First-principles data

At the DFT-HSE06 level, CdBe3SeTe3 (R3m) (at 2 GPa) shows an atomic volume of 23.1 Å³ per atom.
At the DFT-r2SCAN level, CaRuSi2 (P4/mmm) shows an atomic volume of 16.3 Å³ per atom.
At the HISS level, K2TeBr4I2 (I4/m) shows a Debye temperature from elastic wave velocities of 107.1 K.
According to DFT-HSE06, Nb2V2C3 (R3m) has a density of states N(E) averaged over approximately E_F ± 0.2 eV of 0.403 states/eV per atom.
According to OFR2, CsBrF2 (R-3m) has a formation energy from the elements of -1.84 eV atom⁻¹.
According to DFT-PBEsol, RuIrPbO6 (P312) (at 8 GPa) has a lowest optical phonon frequency at Γ (imaginary shown as negative) of -71.42 cm⁻¹.
According to DFT-PBEsol, BaSbBiO6 (P312) has an electron band mass of 0.48 m_0.
At the DFT-PBEsol level, CdAlPSe (R3m) shows an electron band mass of 0.12 m_0.
At the HISS level, HfZr2Au (P4/mmm) shows a lowest optical phonon frequency at Γ (imaginary shown as negative) of 76.37 cm⁻¹.
At the DFT (LDA) level, Ir2Ni (P-3m1) (+2% uniaxial strain along [11-20], other dimensions held) shows a density of states N(E) averaged over approximately E_F ± 0.2 eV of 1.360 states/eV per atom, a ⟨v_F⟩ of 3.793 10⁵ m/s and a maximum local spin moment of 0.000 Bohr magnetons.
According to DFT-PBEsol, ScAgSe2 (P-3m1) (remark: without LO-TO splitting) has a top zone-centre optical mode of 260 cm⁻¹.
At the vdW-DF3-opt1 level, ReRh2 (Cmcm) (at 7.5 GPa) shows an atomic volume of 13.6 Å³ per atom.